Calculated properties

the reaction Pt(MeCp)(CH3)3* → Pt(CH3)3* + (MeCp)* on Pt(111) was studied in rev-vdW-DF2, where its Pt-C distance in the transition state (breaking bond) equals 3.25 Å, its magnitude of the transition state's imaginary frequency (rigid slab) equals 78 cm-1, its net Bader charge on the adsorbate in the transition state equals 0.46 e and its zero-point correction to the forward barrier equals -0.05 eV.
the reaction Pt(CH3)2(Cp)* → Pt(CH3)(Cp)* + CH3* on Si-terminated PtSi(011) (axes b < a < c) was studied in rev-vdW-DF2 (remark: the barrier may be far too high, as the path may not begin at the reactant's lowest pose), where its Pt-C distance in the transition state (breaking bond) equals 2.32 Å, its magnitude of the transition state's imaginary frequency (rigid slab) equals 121 cm-1, its net Bader charge on the adsorbate in the transition state equals -1.02 e and its zero-point correction to the forward barrier equals -0.04 eV.